DFT results

bare (0001) surface of α-Al$_2$O$_3$, ligand transfer O* + BF3 → O-BF2* + F*, which hands F to a top Al atom (originally bonded to 3 O), 1.37 nm² cell by r²SCAN+rVV10 (remark: other bonds change too) → length of the new F-Al bond in the product 1.65 Å, length of the new B-O bond in the product 1.45 Å